{"compound": "the gas-phase ion-pair formation e⁻ + SbH2Br → SbH2⁺ + Br⁻ + e⁻", "method": "r2SCAN-D4//ωB97X-D3(BJ)", "remark": "not checked against measurements", "thermochemical threshold at 0 K [eV]": 8.25}